ordered Hf₀.₅Ti₀.₅SnO₄ (C2/m)
functional: SevenNet-l3i5 (machine-learned potential)
remark: without LO-TO splitting
highest-frequency Γ mode without LO–TO splitting: 734 1/cm

ReMoS₄, freestanding sheet
functional: DFT-PBE
remark: without LO-TO splitting
highest-frequency Γ mode without LO–TO splitting: 408 1/cm